Calculated properties

Zr2VAl3 (space group R-3m), -1.2% uniaxial strain along [0001] by HSE12s (remark: doubtful) -> volume 17.9 Å³/atom
CdZnSi2SbP3 (space group P1) by HSE06 -> formation energy -0.20 eV/atom